Simulation summary

two-atom system of uncharged Co and Sb in free space, lowest electronic state found, head-on collision, by centre-of-mass energy | scalar-relativistic CCSD(T) (remark: not checked against measurements; a point of its curve is missing) | distance of closest approach (at 1 eV) 1.915 Å